Computed values

AuNb6Ta5 (Immm) by r2SCAN meta-GGA → imaginary dielectric function ε_2 (interband only) at 0.5 eV 122, imaginary dielectric function ε_2 (interband only) at 0.75 eV 81, imaginary dielectric function ε_2 (interband only) at 1 eV 54, imaginary dielectric function ε_2 (interband only) at 1.25 eV 38, imaginary dielectric function ε_2 (interband only) at 1.5 eV 30, imaginary dielectric function ε_2 (interband only) at 2 eV 24
IrO3Sr (C2/c) by r2SCAN meta-GGA → imaginary dielectric function ε_2 (interband only) at 3 eV 5.1, imaginary dielectric function ε_2 (interband only) at 5 eV 2.7